Within HSE06 on r2SCAN geometries, an O atom (bonded to 3 Ga; 2.80 Å from the defect) at interstitial H (charge +1; as a hydroxyl; nearest metals Ga at 2.5 Å, Ga at 2.5 Å, Ga at 2.8 Å, Ga at 2.9 Å and Ga at 3.2 Å) in Ga2O3 in the amorphous state (remark: such values missed their lab check; a learned potential made the glass; includes a lasting rearrangement of the glass) is found to have a C_Q(¹⁷O) of -3.97 MHz.
Within HSE06 on r2SCAN geometries, an O atom (bonded to 1 In and 2 Ga; 2.99 Å from the defect) at an O vacancy holding one H (charge +1; as H on metal; the missing O was bonded to 1 In, 1 Ga and 1 Zn; nearest metals Ga at 1.8 Å, Zn at 1.9 Å, In at 2.3 Å, Ga at 3.2 Å and Ga at 3.5 Å) in amorphous indium gallium zinc oxide with an atomic ratio of In:Ga:Zn = 3:2:1 (remark: such values missed their lab check; a learned potential made the glass; the sign means little, as η is near 1) is found to have a C_Q(¹⁷O) of 4.61 MHz.
Within r²SCAN, an O atom (bonded to 2 In and 1 Ga; 2.99 Å from the defect) at an O vacancy (charge +2; the missing O was bonded to 3 In and 1 Ga; nearest metals Ga at 2.3 Å, In at 2.3 Å, In at 2.4 Å, In at 2.7 Å and Ga at 2.9 Å) in amorphous In-Ga oxide (In:Ga = 1:2) (remark: such values missed their lab check; a learned potential made the glass) is found to have a C_Q(¹⁷O) of 5.22 MHz and an EFG asymmetry parameter η of 0.12.
Within r²SCAN, an O atom (bonded to 3 Ga at 1.89 to 1.91 Å) in amorphous Ga-Zn oxide (Ga:Zn = 5:1) (defect-free, quenched sample 4) (remark: such values missed their lab check; a learned potential made the glass) is found to have a C_Q(¹⁷O) of 6.07 MHz and an EFG asymmetry parameter η of 0.35.
Within r²SCAN, an O atom (bonded to 2 In and 2 Ga at 1.91 to 2.23 Å) in amorphous indium gallium oxide with an atomic In:Ga ratio of 1:5 (sample 3, generated by quenching, no defect introduced) (remark: such values missed their lab check; a learned potential made the glass) is found to have a C_Q(¹⁷O) of -3.03 MHz and an EFG asymmetry parameter η of 0.82.
An O atom (bonded to 3 In and 1 Ga at 1.89 to 2.65 Å) in amorphous indium gallium oxide with an atomic In:Ga ratio of 2:1 (sample 8, generated by quenching, no defect introduced) was studied in HSE06 on r2SCAN geometries (remark: such values missed their lab check; a learned potential made the glass), where its C_Q(¹⁷O) equals 4.80 MHz.
Within HSE06 on r2SCAN geometries, an O atom (bonded to 1 Ga and 2 Zn; 2.68 Å from the defect) at an O vacancy with one H 3.4 Å away (charge +1; as H on metal; the missing O was bonded to 2 Ga and 1 Zn; the metals nearest to the vacant site are Ga at 1.7 Å, Ga at 2.0 Å, Zn at 2.1 Å, Ga at 3.3 Å and Zn at 3.4 Å) in amorphous gallium zinc oxide with an atomic Ga:Zn ratio of 2:1 (remark: such values missed their lab check; a learned potential made the glass) is found to have a C_Q(¹⁷O) of 5.53 MHz.
Within LAK on r2SCAN geometries, an O atom (bonded to 2 Ga and 1 Zn; 2.32 Å from the defect) at interstitial H (charge -1; as a hydroxyl; nearest metals Ga at 2.3 Å, Zn at 2.4 Å, Ga at 2.6 Å, Ga at 2.7 Å and Zn at 2.8 Å) in amorphous gallium zinc oxide with an atomic Ga:Zn ratio of 1:2 (remark: such values missed their lab check; a learned potential made the glass; it may ionize in a larger cell; metals trap two of the electrons, and in HSE06 such forms are almost never as stable as charge +1) is found to have a C_Q(¹⁷O) of 3.88 MHz.